r²SCAN gives Rh3IrCu (space group P-1) a density of states at the Fermi level with spin-orbit coupling of 1.10 per eV per atom and a spin-orbit-corrected cohesive energy E$_{coh}$ of 5.19 eV/atom.
r²SCAN predicts that hexagonal BaPt$_{3}$Au$_{2}$ (space group P6/mmm) has a density of states at the Fermi level with spin-orbit coupling of 0.63 per eV per atom.
r²SCAN predicts that monoclinic Rb$_{2}$K$_{3}$WO$_{6}$ (space group C2/m) has a density of states at the Fermi level with spin-orbit coupling of 0.76 per eV per atom and a spin-orbit-corrected cohesive energy E$_{coh}$ of 4.23 eV/atom.
r²SCAN predicts that orthorhombic Ni$_{2}$PtSi (space group Fmmm) has a density of states at the Fermi level with spin-orbit coupling of 0.30 per eV per atom and a spin-orbit-corrected cohesive energy E$_{coh}$ of 5.18 eV/atom.
r²SCAN predicts that Au2InGe (space group R-3m) has a density of states at the Fermi level with spin-orbit coupling of 0.40 per eV per atom.
r2SCAN+rVV10 gives trigonal HgScTc$_{2}$O$_{8}$ (space group P$\bar{3}$m1) a density of states at the Fermi level with spin-orbit coupling of 0.40 per eV per atom.
r²SCAN gives monoclinic Ti$_{4}$RhIr (space group C2/m) a density of states at the Fermi level with spin-orbit coupling of 0.40 per eV per atom and a spin-orbit-corrected cohesive energy E$_{coh}$ of 5.76 eV/atom.
r2SCAN+rVV10 predicts that monoclinic CoPtS$_{4}$ (space group C2/m) has a density of states at the Fermi level with spin-orbit coupling of 0.25 per eV per atom and a spin-orbit-corrected cohesive energy E$_{coh}$ of 4.18 eV/atom.
r²SCAN predicts that orthorhombic BaLaMg$_{4}$Pt$_{2}$ (space group Amm2) has a density of states at the Fermi level with spin-orbit coupling of 0.56 per eV per atom.
r2SCAN+rVV10 predicts that orthorhombic AsTe$_{5}$ (space group Cmmm) has a density of states at the Fermi level with spin-orbit coupling of 0.44 per eV per atom.
r²SCAN gives cubic Y$_{3}$Ir$_{4}$Ge$_{13}$ (space group Pm$\bar{3}$n) a density of states at the Fermi level with spin-orbit coupling of 0.34 per eV per atom.
r²SCAN gives tetragonal Hf$_{2}$N (dihafnium nitride) (space group I4$_{1}$/amd) a density of states at the Fermi level with spin-orbit coupling of 0.44 per eV per atom and a spin-orbit-corrected cohesive energy E$_{coh}$ of 6.93 eV/atom.